Computed values

When V₂W₆CN₇ (space group P3m1, No. 156) is calculated with MACE-MPA-0 (machine-learned potential), the elastic constant C44 is 135.0 GPa and the Poisson's ratio (Hill) is 0.312. We ran PET-OMAD-S+D3(BJ) (machine-learned potential) on Hf₂SSe₃ (space group Pmn2₁, No. 31) and found that its ΔE_f is -1.40 eV atom⁻¹.